Calculated properties

According to LDA, InGaPSb (#156) (biaxially strained by +1.2% in the (0001) plane) has a ΔE vs. the undeformed cell of 3.258 meV per atom and a mean in-plane stress σ_∥ (positive = tensile) of 1.623 GPa. According to PBEsol, InAlSb2 (P-4m2) (-0.5% uniaxial strain along [100]) has a c lattice constant of 6.349 Å, a theoretical density of 5.037 g cm⁻³, an average nearest-neighbour interatomic distance of 2.714 Å, a shortest Al nearest-neighbour distance of 2.683 Å, a longest Al–neighbour distance in the first coordination sphere of 2.687 Å and a mean strain normal to the load axis of 0.138 %. At the PBE+D3(BJ) level, tin platinum selenide (SnPt2Se6) (#164) (-0.8% uniaxial strain parallel to [1-100]) shows a mean atomic volume of 21.6 Å³ per atom. At the r2SCAN+D3(BJ) level, VGe2Sb (#156) shows a heat of formation of 0.32 eV/atom.